1. MgWRu2 (space group P4/mmm): PET-OMat-S (machine-learned potential) frequency of the lowest Γ-point optical mode (negative values denote imaginary frequencies) 88.80 1/cm
2. Al2CO (space group I-42d): PBEsol conduction-band effective mass 0.37 m_e